Within HSE06, Ir2ZnGe (P4/mmm) is found to have a bulk modulus B of 237 GPa. Within PET-OMat-S (machine-learned potential), Mo₃Nb (Fm3̄m) is found to have a bulk modulus B of 230 GPa. Within PBEsol, Al₂Mg₃O₆ (R3m) is found to have a bulk modulus B of 159 GPa. Within EAM (force field), Al₂CuNi (P3m1) (remark: doubtful: it relaxed to a cell whose proportions differ from the given one's by over 8%) is found to have a bulk modulus B of 79 GPa.